Calculated properties

amorphous GaF3, reaction Ga(acac)* + 2 F* → Ga vacancy + GaF2(acac)(g) at a top Ga atom (originally bonded to 5 F), 1.39 nm² cell by rev-vdW-DF2//r2SCAN+rVV10 (remark: not checked against measurements; one site of one small amorphous model) -> energy cost of releasing the etch product from the surface into the gas phase 2.39 eV
splitting of a free HNO₃ molecule into neutral HONO and O fragments, parent molecule: nitric acid by B2GP-PLYP-D3(BJ)//ωB97X-D3(BJ) (remark: not checked against measurements) -> dissociation energy at 0 K 3.11 eV